First-principles data

bilayer of GaSe-type Ga2SSe (Se-Ga-Ga-S from the bottom) on ZrS2 with its upper layer shifted 5/6 of the cell's long diagonal from AbC CbbC stacking, sites lettered from the bottom, anions in capitals, strained to a common lattice, AbC AccA is at 1/3 / r2SCAN+rVV10 (remark: not checked against measurements) / energy relative to AbC AccA stacking 45.36 meV per unit cell / interlayer spacing d (between the facing atomic planes) 3.489 angstrom / potential step ΔV (upper minus lower vacuum) -106.8 mV
bilayer of GaSe-type GaInSe2 (Se-Ga-In-Se from the bottom) on SnSe2 in AbC BaaB stacking, sites lettered from the bottom, anions in capitals, strained to a common lattice / HSE06-D3(BJ) on r2SCAN+rVV10 geometries (remark: not checked against measurements; sensitive to the layer spacing, which this method didn't relax) / energy relative to AbC AccA stacking 3.38 meV per unit cell